DFT results

a-SiO2 slab with 4.1 surface OH per nm², reaction [C5H9O2]* + Ru(EtCp)2 → EtCp* + [C5H9O2]Ru(EtCp) (Ru(EtCp)2 = bis(ethylcyclopentadienyl)ruthenium) at a full inhibitor layer of pivalic acid (bound by tBuCOOH + OH* → C5H9O2* + H2O; 2.8 per nm²), less one molecule per cell,, 1.45 nm² cell; r2SCAN+rVV10 (remark: not checked against measurements; from a constrained structure, not a true saddle; one patch of a glass that a learned potential made; the slab has a lower form); transition-state energy referenced to the reactants at infinite separation: 4.18 eV; activation energy from the adsorbed state: 5.14 eV
InGaZnO4 in a low-density amorphous state at 5.24 g/cm³, O atom (bonded to 2 In and 2 Ga at 2.02 to 2.24 Å), defect-free, quenched sample 3; LAK on r2SCAN geometries (remark: such values missed their lab check; a learned potential made the glass); C_Q(¹⁷O): -2.94 MHz
gas-phase dissociative electron attachment e⁻ + GeCl(OMe) → GeCl⁻ + OCH3; B2GP-PLYP-D3(BJ)//ωB97X-D3(BJ) (remark: not checked against measurements); thermodynamic threshold energy at 0 K: 2.74 eV
wurtzite ZnO, (0001) film at +3% biaxial strain, uniform polarization reversal through the layered hexagonal structure; DFT (LDA) (remark: the same calculation in r2SCAN+rVV10 missed its lab check; real films switch at far lower fields); theoretical intrinsic coercivity from the steepest slope of the polarization-reversal path, forward: 16.8 MV/cm; intrinsic coercive field for backward switching, from the steepest slope of the energy path: 16.8 MV/cm